Calculated properties

dissociation of adsorbed cyclo[C(O)CCH<sub>2</sub>CH<sub>2</sub>CHCCH<sub>2</sub>CH<sub>2</sub>] into cyclo[C(O)CCHCH<sub>2</sub>CHCCH<sub>2</sub>CH<sub>2</sub>]* and H* on Pt(111) was studied in harmonic transition-state theory on rev-vdW-DF2 (remark: this method missed its lab check on barriers), where its log10(k<sub>1</sub>/s⁻¹), forward step, T = 200 °C equals 9.3, its log10(k<sub>1</sub>/s⁻¹), forward step, T = 300 °C equals 10.0, its log10(k<sub>1</sub>/s⁻¹), forward step, T = 400 °C equals 10.5 and its log10 of the reverse rate constant in s⁻¹ at 300 °C, per site at unit coverages equals 4.3. gaseous AsH2(NEtMe) (name: (ethylmethylamino)arsine) was studied in binary-encounter-Bethe (BEB) theory on G0W0 levels//ωB97X-D3(BJ) (remark: not checked against measurements), where its total electron impact ionisation cross-section at 10 eV equals 0.254 Å², its total electron impact ionisation cross-section at 12 eV equals 0.947 Å², its total electron impact ionisation cross-section at 15 eV equals 2.72 Å², its total electron impact ionisation cross-section at 20 eV equals 6.45 Å², its total electron impact ionisation cross-section at 30 eV equals 11.7 Å² and its total electron impact ionisation cross-section at 50 eV equals 15.7 Å². A Br atom (in Br3Zr; bonded to Zr, and to Zr of the surface) of the adsorbed product of the step O-H* + ZrBr4 → O-ZrBr3* + HBr on hydroxylated m-ZrO<sub>2</sub>(-111) slab with 4.5 bridge-bonded OH per nm² of surface (surface coverage 0.75 nm⁻²) was studied in HSE06 ΔSCF on r²SCAN+rVV10 geometries (remark: not checked against measurements; the product may have lower forms), where its Br 3d5/2 XPS chemical shift referenced to the Br atom bonded to Zr in the free ZrBr<sub>4</sub> molecule equals -2.95 eV. Within harmonic transition-state theory on optB88-vdW//rev-vdW-DF2, the reaction Co(acac)3* → Co(acac)2* + acac* on Si-terminated CoSi2(111) precovered with 6.1 H per nm² (1.49 nm² cell, acac: acetylacetonate) (remark: the same calculation in rev-vdW-DF2 missed its lab check on clean surfaces' barriers; DFT didn't follow the whole path; may be too fast, as any rise to the separated fragments isn't counted) is found to have a log10(k<sub>1</sub>/s⁻¹), forward step, T = 200 °C of 5.6, a log10(k<sub>1</sub>/s⁻¹), forward step, T = 300 °C of 7.2, a log10(k<sub>1</sub>/s⁻¹), forward step, T = 400 °C of 8.2 and a log10 of the reactive sticking coefficient at 300 °C, neglecting site blocking by the layer of -6.4. An I atom (bonded to Hf, and to Hf of the surface) of intact adsorbed HfI4 on monoclinic HfO<sub>2</sub> (-111) surface after fluorination (18.3 × 10¹⁴ F atoms/cm²) (surface coverage 0.76 nm⁻²) was studied in r²SCAN+rVV10 (remark: the surface is metastable, as it has a lower form; at best metastable, as a reacted form is lower; a bond of the surface opens), where its internuclear distance of the iodine-hafnium bond equals 3.06 Å, its interatomic distance of the I-Hf bond (adsorbate to substrate) equals 2.96 Å and its vertical position with respect to the top non-H surface atom prior to adsorption equals 0.7 Å. Hf segregated at the Σ5 (210)[001] symmetric tilt grain boundary in fcc Cu (solute at its minimum-energy site, area per solute 0.86 nm²) was studied in r2SCAN, where its d<sub>min</sub>(Hf-Cu) at the Hf solute equals 2.58 Å, its QTAIM charge of the Hf solute equals 1.68 e and its V<sub>Vor</sub>(Hf solute) equals 14.7 Å³. adsorbed Cl on PF<sub>3</sub>-precovered (4.4 nm⁻²) Si-terminated IrSi(011) (cell axes ordered b < a < c) (slab area 1.57 × 10⁻¹⁴ cm² per cell) was studied in r²SCAN+rVV10//rev-vdW-DF2 (remark: the same calculation in rev-vdW-DF2 missed its lab check on clean surfaces), where its energy of adsorption (negative = exothermic) equals -3.56 eV and its shift in adsorption energy vs. the clean surface (positive if weaker) equals 0.24 eV. the gas-phase reaction of IrCl(CO)<sub>2</sub> with CH<sub>3</sub>OH giving the oxidative-addition product IrH(CH<sub>3</sub>O)Cl(CO)<sub>2</sub> was studied in ωB97M-V//ωB97X-D3(BJ) (remark: this method missed its lab check on transition metals' reaction enthalpies), where its ΔH<sub>r</sub>(T = 298 K) equals -39.2 kJ/mol, its reaction Gibbs free energy (T = 100 °C, p = 1 bar) equals 24.1 kJ/mol, its reaction Gibbs free energy (T = 200 °C, p = 1 bar) equals 41.0 kJ/mol, its reaction Gibbs free energy (T = 300 °C, p = 1 bar) equals 57.7 kJ/mol and its reaction Gibbs free energy (T = 400 °C, p = 1 bar) equals 74.1 kJ/mol. Within r²SCAN+rVV10 in VASP, adsorbed TaCl<sub>5</sub> on an unsupported WSe<sub>2</sub> monolayer (non-dissociative adsorption, θ = 0.66 nm⁻²) (remark: not checked against measurements) is found to have an adsorption energy, defined as E(adsorbate/surface) − E(surface) − E(free adsorbate) of -0.47 eV. The 17 O atoms (those within 4 Å of the defect) at an O vacancy holding two H (charge 0; as two H on metals; the missing O was bonded to 4 In; nearest metals In at 2.1 Å, In at 2.3 Å, In at 2.4 Å, In at 2.8 Å and Zn at 3.7 Å) in a-In-Zn-O (cation ratio In:Zn = 2:1) was studied in r2SCAN (remark: not checked against measurements; a learned potential made the glass), where its mean initial-state O 1s core-level shift (CLS) in binding energy vs. the same atoms without the defect equals 0.01 eV. Within rev-vdW-DF2, interstitial H in the Rh(100) subsurface (weakest-bound H at 15.5 atoms/nm² (9/cell), most stable subsurface site at depth ≤ 2.15 Å, others still adsorbed) (remark: this method missed its lab check on pure metals) is found to have a relative energy vs. surface H of 0.65 eV. Sr/Mo co-doped tetragonal HfO<sub>2</sub> (P42/nmc) with 3.12% Sr and 3.12% Mo on the cation sites (0 GPa, Hf<sub>30</sub>SrMoO<sub>64</sub> quasirandom supercell, single configuration) was studied in LDA (remark: not checked against measurements; the tetragonal cell is distorted, and is tetragonal only on average), where its computed band gap E<sub>g</sub> (counting any defect levels) equals 2.30 eV. Within ωB97M-V//ωB97X-D3(BJ), the gas-phase ligand exchange between Rh(hfac)(CO)2 and AlCl3 yielding RhCl(CO)2 and Al(hfac)Cl2 (hfac: hexafluoroacetylacetonate) (remark: not checked against measurements) is found to have an enthalpy of the singlet transition state for step 1 of 2 relative to the separated reactants at 298 K of -82.4 kJ/mol. Within RPBE//r²SCAN+rVV10, the reaction O-H* + ZnEt2 → O-ZnEt* + C2H6 (first ligand exchange) on hydroxylated (0001) slab of hexagonal La<sub>2</sub>O<sub>3</sub> bearing 10.0 OH per square nanometer of surface (slab model with a 1.20 nm² lateral cell) (remark: r2SCAN+rVV10 missed its lab check on barriers) is found to have an E<sub>a</sub> from the adsorbed state of 0.65 eV, an E<sub>TS</sub> relative to separated reactants of 1.13 eV, a barrier for the back reaction of the adsorbed products of 1.85 eV and an energetic span of the reaction path, desorption included (largest rise from any state to a later one) of 1.13 eV. Within rev-vdW-DF2, the band of the Si-H stretch of SiH bonded to three Si (2 modes per cell) beside the reacting site before the step PH3(g) → PH2* + H* (at two bonded surface atoms (bare Si and bare Si)) on H-terminated Si(110) (apart from the reaction site) (computational cell 1.3 nm² in area) is found to have an intensity-weighted band center in the harmonic approximation of 2066 cm-1. Sn on B's site next to a vacancy of B in BN (F-43m) (in the lowest form on its migration path) was studied in r2SCAN (remark: not checked against measurements), where its V<sub>rel</sub> (q = -2, E<sub>F</sub> = VBM) equals 17.1 Å³ and its V<sub>rel</sub> (q = -2, E<sub>F</sub> = CBM) equals 16.0 Å³.